Computed values

Li₂WOF₅ (space group Cm) by DFT (r2SCAN) => theoretical Eg 0.0 eV
4H-SiC, at 10 GPa by GW (G₀W₀@HSE06) => theoretical Eg 3.5 eV [observed: SiC (4H, P63mc) at ambient pressure: band gap = 3.2 eV (300 K)]